crystal  symmetry  case  functional  remark  defect formation energy E^f for a mid-gap Fermi level [eV]
GaZnON  Pca2_1  Zn-site Ni (Ni_Zn), Δμ from equilibrium with the host's decomposition products  r2SCAN with HSE06 band edges  further charges may be stable  2.80
AlHg2CuS4  I-4  Hg-site Li (Li_Hg), 2c site (0, 0.5, 0.25), most favorable growth conditions for this defect  r2SCAN with HSE06 band edges  -  0.22
o'-P2O5  Pnma  interstitial Cu, in the growth that favours it most  r2SCAN+rVV10 with HSE06 band edges  further charges may be stable  1.79
Cd3Te2Se  Cc  Cd-site In (In_Cd), under growth conditions most conducive to the defect, on the 4a site at (0.0, 0.24, 0.52)  r2SCAN+rVV10 with HSE06 band edges  -  -0.16
hexagonal GaTe  P63/mmc  Se on Te's site, in the growth that favours it most  r2SCAN+rVV10 with HSE06 band edges  -  0.10
Lu4Ba3O9  R3  Lu-site Zr (Zr_Lu), under growth conditions most conducive to the defect, on the 3a site at (0, 0, 0.3)  r2SCAN with HSE06 band edges  further charges may be stable  -1.18
Mg2ZnO3  P-3m1  Mg on Zn's site, in the growth that favours it most  r2SCAN with HSE06 band edges  Its formation energy is below zero at every Fermi level, so either the crystal takes up this defect in bulk, or a competing phase that would limit it isn't listed  -0.33
BiSe2  C2/m  Sb on Se's site, site 4i at 0.42 0 0.04, in the growth that favours it most  r2SCAN+rVV10 with HSE06 band edges  further charges may be stable  1.18